crystal & symmetry & case & theory & result \\
\hline
PdZn5 & #10 & - & hybrid DFT (HSE06) & density of electronic states g(E) within roughly 0.4 eV on either side of the Fermi level 0.210 states/eV per atom \\
BaPtZn2Si & #107 & - & PET-OMat-S (machine-learned potential) & compression modulus 68 GPa \\
Li3Te2 & #164 & - & DFT-PBEsol & formation energy from the elements -0.8 eV atom⁻¹ \\
Re5Ga & #65 & under biaxial strain of +3% in the (100) plane & DFT (r2SCAN) & lowest Γ-point phonon frequency excluding acoustic modes (imaginary reported as negative) 48.77 cm⁻¹ \\